With HSE06 ΔSCF, we obtain for a Y atom (bonded to 6 O at 2.17 to 2.40 Å; 5.4 Å into the amorphous Y2O3 from the interface) in a stack of amorphous Y2O3 on an amorphous SiO2 substrate (remark: atoms' shifts narrowly missed their lab check; one small model of the interface) a ΔE_B(Y 3d) referenced to the average line position inside the a-Y2O3 layer of -0.38 eV.

With PBEsol ΔSCF on r²SCAN geometries, we obtain for an O self-interstitial (O_i) in C-type yttrium oxide (charge +2, atom: Y with 7 O at 2.15 to 2.72 Å, 2.5 Å from the defect) (remark: such values missed their lab check, which had only other elements) an Y 3d core-level shift relative to the same site in the perfect crystal of 0.74 eV and an Y 3d XPS chemical shift vs. the mean of all yttrium sites in the defect-free crystal of 0.82 eV.